crystal, symmetry, case, functional, remark, result
ZrMo2O8, P-3m1, "palladium substituting for molybdenum, x_Pd = 25%", HSE06+D3, -, computed largest eigenvalue gap in the neighborhood of the Fermi level 2.122 eV; computed energy separation between the highest filled and lowest empty states 2.122 eV
Ti2AgAl3(0 1 0), Cmmm, t_film = 18.6 Å, LDA, -, E_vac − EF 4.35 eV
Ca2SnO4, Imma, "gallium substituting for tin, substituted fraction x = 1/4", TASK, "doubtful: the moment doesn't fit the electron count, so bands are partly filled on this k-mesh", total spin magnetic moment of the cell 0.889 μ_B; maximum local spin moment 0.142 μ_B
Ba2TiNbO6, Fm-3m, "neutral hydrogen interstitial, simulation box of 30 atoms", HSEsol, -, D(E) averaged from about 0.4 eV below to about 0.4 eV above EF 0.212 states/eV per atom
Tl2HfBr2I4, C2/m, -, r²SCAN, -, effective mass of electrons 1.11 m_e
half-Heusler YbNiSb, -, "copper substituting for nickel, substituted fraction x = 1/8", PBEsol, doubtful, substitution energy E_sub -0.04 eV
TiPdIn, P-62m, -, vdW-DF, doubtful, net magnetic moment μ 0.08 μB/atom
Cu3PS4, Pmn21, -, PBEsol, -, computed largest eigenvalue gap in the neighborhood of the Fermi level 1.043 eV; computed energy separation between the highest filled and lowest empty states 1.043 eV
ScZrSnC, P-6m2, "neutral scandium antisite on the zirconium site, 32-atom host supercell, chemical potentials taken from the elemental phases", HSE06, doubtful: it includes the strain energy of another functional's geometry, formation enthalpy 0.24 eV
YSc5S6(0 1 0), C2/m, t_film = 5.5 Å, HISS+SOC, -, computed VBM–CBM gap 0.00 eV
SrLaAg10, Pmmm, "neutral silver vacancy (site 2 of 5), simulation box of 24 atoms", r²SCAN, -, mean radial shift ⟨Δr⟩ of the defect's first neighbours (negative if inward) -0.022 angstrom; greatest distance moved by any host atom 0.025 angstrom
Y6CSe5, C2/m, -, PBEsol, -, Debye temperature from elastic wave velocities 345.0 K